Computed values

Formula  System  Functional  Remark  Result
clean Mo(110) surface  C atom (in C8H10O2Ru; bonded to 3 H and C; one of 2 alike) of the adsorbed product of the step Ru(dmbd)(CO)3 → Ru(dmbd)(CO)2* + CO* (dmbd = 2,3-dimethylbutadiene), adsorbed at an areal density of 0.89/nm²  r2SCAN ΔSCF on r2SCAN+rVV10 geometries  not checked against measurements; the product may have lower forms; a charge-transfer final state, so the main line may lie higher  core-level C 1s binding-energy shift (relative to C bonded to 3 H and C in gaseous Ru(dmbd)(CO)3, after adding the adsorbate-free surface's work function) -1.44 eV; final-state (screening) part of the C 1s shift (relative to C bonded to 3 H and C in gaseous Ru(dmbd)(CO)3, after adding the adsorbate-free surface's work function) -1.59 eV
α-cristobalite SiO2(101) with 4.9 single silanols per nm²  C atom (in C9H23HfN3; bonded to 3 H and N; C-N 1.45 Å; one of 2 alike) of the adsorbed product of the step O-Hf(NEtMe)3* + H → O-Hf(NEtMe)2(NMeCHMe)* + H2 (earlier: Hf(NEtMe)4 binds at O-H and loses NEtMe as HNEtMe), coverage 0.61 per nm²  HSE06 ΔSCF on r2SCAN+rVV10 geometries  not checked against measurements; the product may have lower forms  C 1s core-level shift relative to C bonded to 3 H and one N in gas-phase Hf(NEtMe)4 -0.15 eV
(0001) face of ruthenium with 25% of its hcp hollows filled by oxygen in a 2×2 superstructure  C atom (bonded to H, C and N, and to Ru of the surface; one of 2 alike) of intact adsorbed 1,3-dimethylimidazol-2-ylidene, adsorbed at an areal density of 0.99/nm²  RPBE ΔSCF on r2SCAN+rVV10 geometries  not checked against measurements; a bond of the surface opens  core-level C 1s binding-energy shift (relative to C bonded to H, C and N in gaseous IMe, after adding the adsorbate-free surface's work function) -0.30 eV
non-crystalline InGaZnO4 carrying 6.9 OH per nm² of surface  C atom (bonded to H and 2 O) of intact adsorbed HCOOH, adsorbed at an areal density of 0.86/nm²  PBEsol ΔSCF on r2SCAN+rVV10 geometries  not checked against measurements; one small patch, and a learned potential made the glass; the surface is metastable, as it has a lower form; less sure, as electrons probably drifted into a level that the hole pulls down  EB(C 1s) − EB(C 1s of gaseous HCOOH, site bonded to H and 2 O) -1.90 eV
bare α-Al2O3(0001)  C atom (in CH3; bonded to 3 H, and to Al of the surface; one of 2 alike) of reacted InMe3 (split into CH3In (on O) and 2 × CH3 (on Al)), coverage 0.73 per nm²  r2SCAN ΔSCF on r2SCAN+rVV10 geometries  not checked against measurements; other products may be lower  EB(C 1s) − EB(C 1s, C bonded to 3 H and In in gas-phase InMe3) -1.06 eV; initial-state part of the C 1s shift (relative to C bonded to 3 H and In in gaseous InMe3) -0.53 eV; final-state (screening) part of the C 1s shift (relative to C bonded to 3 H and In in gaseous InMe3) -0.53 eV
hydroxylated (-111) surface of monoclinic HfO2 with 2.3 terminal and 2.3 bridging OH groups per nm²  C atom (in C5H9O2; bonded to 4 C) of reacted tBuCOOH (split into C5H9O2 (on Hf) and H (on O)), adsorbed at an areal density of 0.76/nm²  r2SCAN ΔSCF on r2SCAN+rVV10 geometries  not checked against measurements; other products may be lower  core-level C 1s binding-energy shift (relative to C bonded to 4 C in gaseous tBuCOOH) -0.69 eV; initial-state part of the C 1s shift (relative to C bonded to 4 C in gaseous tBuCOOH) 0.33 eV; final-state (screening) part of the C 1s shift (relative to C bonded to 4 C in gaseous tBuCOOH) -1.02 eV
bare NiSi(010), in the setting Pnma, whose b is the shortest axis  C atom (in CH3; bonded to 3 H, and to Si of the surface) of reacted Pt(MeCp)Me3 (split into C8H13Pt (on Si) and CH3 (on Si)), coverage 0.89 per nm²  RPBE ΔSCF on r2SCAN+rVV10 geometries  not checked against measurements; the thin slab distorts; the surface is metastable, as it has a lower form; other products may be lower  shift in carbon 1s binding energy from that of carbon bonded to 3 H and Pt in gaseous trimethyl(methylcyclopentadienyl)platinum(IV), after addition of the adsorbate-free surface's work function -1.03 eV
SiO2/4H-SiC stack with (0001) and (000-1) interfaces (model 4)  C atom (bonded to 1 C at 1.53 Å and 3 Si at 1.92 to 2.03 Å; 0.8 Å from the defect's centre; 1.3 Å into the 4H-SiC from the interface at the Si face (0001) of 4H-SiC) at a regular C-C bond (charge +2; 1.2 Å into the 4H-SiC from the interface at the Si face (0001) of 4H-SiC) in a stack  r2SCAN ΔSCF on HSE06 geometries  atoms' shifts narrowly missed their lab check; one small model of the interface; a bond of the stack has broken; a final state kept from drawing electrons into an empty level  EB(C 1s, with defect) − EB(C 1s, same atom without defect) 1.51 eV
clean RuAl(110)  C atom (in C8H10O2Ru; bonded to 3 C and Ru; one of 2 alike) of reacted tricarbonyl(2,3-dimethylbutadiene)ruthenium (split into C8H10O2Ru (on Al and Ru) and CO (on Ru)), adsorbed at an areal density of 1.00/nm²  PBEsol ΔSCF on r2SCAN+rVV10 geometries  not checked against measurements; other products may be lower; a charge-transfer final state, so the main line may lie higher  core-level C 1s binding-energy shift (relative to C bonded to 3 C and Ru in gaseous Ru(dmbd)(CO)3, after adding the adsorbate-free surface's work function) -1.85 eV
4H-carborundum  Ti_Si, 4H polytype, charge 0, on the Si site with 4 C at 1.88 to 1.89 Å, atom: C with 4 Si at 1.90 to 1.91 Å, 3.1 Å from the defect  r2SCAN ΔSCF  such values missed their lab check  ΔEB(C 1s) relative to the same site in the perfect lattice 0.09 eV; C 1s core-level binding energy shift relative to the average over C sites in the perfect crystal 0.12 eV; initial-state component of the carbon 1s XPS chemical shift, referenced to the same crystallographic site in the defect-free host 0.17 eV; ΔEB(C 1s) due to final-state effects (vs. the same site in the pristine host) -0.08 eV
diamond (carbon)  N_C-O_C complex, charge -1, atom: C with 1 O at 1.37 Å and 3 C at 1.51 to 1.58 Å, 1.4 Å from the defect  PBEsol ΔSCF on r2SCAN geometries  such values missed their lab check  ΔBE(C 1s) vs. defect-free bulk 0.42 eV
clean W(110) surface  C atom (in C2H5; bonded to 3 H and C, and to W of the surface) of reacted GaEt3 (split into C4H10Ga (on W) and C2H5 (on W)), adsorbed at an areal density of 0.88/nm²  RPBE ΔSCF on r2SCAN+rVV10 geometries  not checked against measurements; other products may be lower  ΔEB(C 1s) relative to C bonded to 3 H and C in GaEt3(g), after adding the adsorbate-free surface's work function Φ -0.30 eV
β-Si3N4(0001) surface with 6.0 NH2 and 6.0 NH groups per nm²  C atom (in C4H14N3Zr; bonded to 3 H and N; one of 4 alike) of the adsorbed product of the step N-Zr(NMe2)3* + NH3 → N-Zr(NH2)(NMe2)2* + HNMe2 (earlier: Zr(NMe2)4 binds at N-H and loses NMe2 as HNMe2), adsorbed at an areal density of 0.67/nm²  HSE06 ΔSCF on r2SCAN+rVV10 geometries  not checked against measurements; the product may have lower forms  ΔBE(C 1s) relative to C bound to 3 H and N in Zr(NMe2)4(g) -1.81 eV
bare monoclinic ZrO2(-111)  C atom (bonded to H and 2 O, and to O of the surface) of intact adsorbed HCOOH, coverage 0.75 per nm²  r2SCAN ΔSCF on r2SCAN+rVV10 geometries  not checked against measurements; at best metastable, as a reacted form is lower  EB(C 1s) − EB(C 1s of gaseous HCOOH, site bonded to H and 2 O) -1.27 eV; initial-state part of the C 1s shift (relative to C bonded to H and 2 O in gaseous HCOOH) 1.01 eV; final-state (screening) part of the C 1s shift (relative to C bonded to H and 2 O in gaseous HCOOH) -2.28 eV
clean MgO(100)  C atom (bonded to H, 2 C and Zr; one of 5 alike) of intact adsorbed ZrCp(NMe2)3, adsorbed at an areal density of 0.71/nm²  r2SCAN ΔSCF on r2SCAN+rVV10 geometries  not checked against measurements; a bond of the surface opens  core-level C 1s binding-energy shift (relative to C bonded to H, 2 C and Zr in gaseous ZrCp(NMe2)3) -0.84 eV; initial-state part of the C 1s shift (relative to C bonded to H, 2 C and Zr in gaseous ZrCp(NMe2)3) -0.08 eV; final-state (screening) part of the C 1s shift (relative to C bonded to H, 2 C and Zr in gaseous ZrCp(NMe2)3) -0.76 eV
clean Cu(111) surface  C atom (in C2H6N; bonded to 3 H and N; one of 2 alike) of the adsorbed product of the step SiMe3(NMe2) → SiMe3* + NMe2*, adsorbed at an areal density of 1.14/nm²  r2SCAN ΔSCF on r2SCAN+rVV10 geometries  not checked against measurements; the product may have lower forms  C 1s BE shift from C attached to 3 H and one N in TMSDMA vapor, after addition of the adsorbate-free substrate's work function -1.38 eV; initial-state term of the carbon 1s core-level shift (CLS) after adding the adsorbate-free surface's work function, taking carbon bonded to 3 H and N in an isolated (CH₃)₃SiN(CH₃)₂ molecule as zero 1.11 eV; screening part of the carbon 1s core-level shift measured from C with 3 H and one N as bonded neighbours in SiMe3(NMe2) vapour (aligned to the vacuum level by adding the adsorbate-free work function) -2.49 eV
bare Si(100) p(2×2) surface with tilted dimers  C atom (bonded to 3 H and C; C-C 1.51 Å) of intact adsorbed GaEt3, adsorbed at an areal density of 0.85/nm²  HSE06 ΔSCF on r2SCAN+rVV10 geometries  not checked against measurements; at best metastable, as a reacted form is lower  C 1s chemical shift ΔEb against C with 3 H and one C as neighbours in triethylgallium vapour -1.03 eV